Calculated properties

OH-terminated amorphous SiO2 (4.1 OH/nm²), reaction O-H* + (O)2AlEt* → (O)3Al* + C2H6 (later ligand exchange; following O-H* + AlEt3 → O-AlEt2* + C2H6 and then O-H* + O-AlEt2* → (O)2AlEt* + C2H6; the grafted Al is bonded to two O of the surface), periodic surface cell, 1.45 nm²
functional: transition-state theory on ωB97M-V//r2SCAN+rVV10
remark: r2SCAN+rVV10 missed its lab check on barriers; may be largely strain; one patch of a glass that a learned potential made
base-10 logarithm of the barrier-crossing rate constant in s⁻¹ at 100 °C: -7.2
base-10 logarithm of the barrier-crossing rate constant in s⁻¹ at 200 °C: -3.0
base-10 logarithm of the barrier-crossing rate constant in s⁻¹ at 300 °C: -0.3
base-10 logarithm of the barrier-crossing rate constant in s⁻¹ at 400 °C: 1.6

H-passivated Si(111), one H per top Si, reaction Si-H* + Hf(NEtMe)4 → Si-Hf(NEtMe)3* + HNEtMe (ligand exchange on a hydrogen-ended surface), periodic surface cell, 1.15 nm²
functional: transition-state theory on HSE06-D3(BJ)//r2SCAN+rVV10
remark: not checked against measurements; crowded by its periodic images; the products lie above the transition state
common logarithm of the rate constant in s⁻¹ for the adsorbed reactant to cross the barrier at 100 °C: 4.9
common logarithm of the rate constant in s⁻¹ for the adsorbed reactant to cross the barrier at 200 °C: 6.6
common logarithm of the rate constant in s⁻¹ for the adsorbed reactant to cross the barrier at 300 °C: 7.7
common logarithm of the rate constant in s⁻¹ for the adsorbed reactant to cross the barrier at 400 °C: 8.5

H/Si(110) surface, H-covered everywhere but the reaction site, reaction SiH4(g) → SiH3* + H* (dissociative adsorption; SiH3 goes to the Ge atom and H to the Si atom) at two bonded surface atoms (bare Si and bare Ge), periodic surface cell, 1.25 nm²
functional: transition-state theory on HSE06-D3(BJ)//r2SCAN+rVV10 with a ωB97M-V cluster correction
remark: r2SCAN+rVV10 missed its lab check on barriers
common logarithm of the rate constant in s⁻¹ for the adsorbed reactant to cross the barrier at 800 °C: 9.2
common logarithm of the rate constant in s⁻¹ for the adsorbed reactant to cross the barrier at 1000 °C: 9.6